First-principles data

* manganese(IV) selenite (Mn(SeO3)2) (P21/c): r2SCAN+U and HSE06 high-frequency dielectric constant ε_∞ 4.31, lattice contribution to the permittivity ε_latt 5.41, n 2.08, refractive index anisotropy (Δn) 0.221, sub-bandgap reflectance 0.123, electronic polarisability 15.8 Å³ per formula unit
* Mg2Al2S5 (P-3m1): r2SCAN and r2SCAN+rVV10 high-frequency dielectric constant ε_∞ 4.58, lattice contribution to the permittivity ε_latt 4.03, n 2.14, refractive index anisotropy (Δn) 0.038, sub-bandgap reflectance 0.132, electronic polarisability 23.2 Å³ per formula unit
* potassium tetrafluorobromate (KBrF4) (I4/mcm): HSE06 high-frequency dielectric constant ε_∞ 2.23, n 1.49, refractive index anisotropy (Δn) 0.094, sub-bandgap reflectance 0.039, electronic polarisability 7.29 Å³ per formula unit
* InAlCrF6 (C2): HSE06 high-frequency dielectric constant ε_∞ 2.36, n 1.54, refractive index anisotropy (Δn) 0.012, sub-bandgap reflectance 0.045, electronic polarisability 10.8 Å³ per formula unit
* Sr2CaAl2P4 (C2/m): r²SCAN high-frequency dielectric constant ε_∞ 7.94, lattice contribution to the permittivity ε_latt 8.18, n 2.82, refractive index anisotropy (Δn) 0.172, sub-bandgap reflectance 0.227, electronic polarisability 35.0 Å³ per formula unit
* Sr2CaP2 (Cmc21): r2SCAN and r2SCAN+rVV10 high-frequency dielectric constant ε_∞ 6.37, lattice contribution to the permittivity ε_latt 8.00, n 2.52, refractive index anisotropy (Δn) 0.030, sub-bandgap reflectance 0.187, electronic polarisability 22.8 Å³ per formula unit
* ZnMn2GeO6 (R3): HSE06 high-frequency dielectric constant ε_∞ 5.74, n 2.39, refractive index anisotropy (Δn) 0.129, sub-bandgap reflectance 0.169, electronic polarisability 14.8 Å³ per formula unit
* AgScP2O7 (C2): HSE06 high-frequency dielectric constant ε_∞ 3.06, n 1.75, refractive index anisotropy (Δn) 0.025, sub-bandgap reflectance 0.074, electronic polarisability 12.9 Å³ per formula unit